Calculated properties

Formula; System; Method; Remark; Lower limit of log_10[R_uptake(Ru(0001))/R_uptake(SiOCH)] at 150 °C; log10(uptake rate on Ru(0001) / uptake rate on SiOCH) at 150 °C, upper limit
bare Ru(0001) versus methylated amorphous SiO2 (a model of SiOCH), with 2.8 Si-CH3 and 1.4 OH per nm²; "initial uptake of (2,4-dimethylpentadienyl)(ethylcyclopentadienyl)ruthenium after the inhibitor acetylacetone (enol) (100 Pa; a layer with a one-molecule gap in each cell wherever it stays), precursor at 10 Pa"; transition-state theory on rev-vdW-DF2//r2SCAN+rVV10 (no better than guessing on published processes); "this method missed its lab check on sticking probabilities; first steps on ideal surfaces, not a film's selectivity; one patch of a glass that a learned potential made; the limits are for a further step that takes 1 s or no time; the slab may have a lower form; this approach missed its lab check on selectivity; uptake on Ru(0001) may be too high; uptake on SiOCH may be too low"; 10.9; 12.4